Computed values

Pb₂Tl₂Ge₂O₇ [No. 164] by r²SCAN -> mean atoms-in-molecules (AIM) basin volume for Tl 27.5 Å3, mean atoms-in-molecules (AIM) basin volume for Pb 27.5 Å3, mean atoms-in-molecules (AIM) basin volume for Ge 8.2 Å3, mean atoms-in-molecules (AIM) basin volume for O 15.8 Å3
Sn₂SrP₂ [No. 164] by r²SCAN+rVV10 -> bulk elastic modulus 35 GPa
MgPdIn3 [P21/c] by r²SCAN -> shortest Mg–Pd bond length 2.80 angstrom, shortest Pd–In bond length 2.83 angstrom
Cr₂P₃O₁₂ [No. 167] by r²SCAN+U -> shortest P–O bond length 1.52 angstrom, shortest Cr–O bond length 1.87 angstrom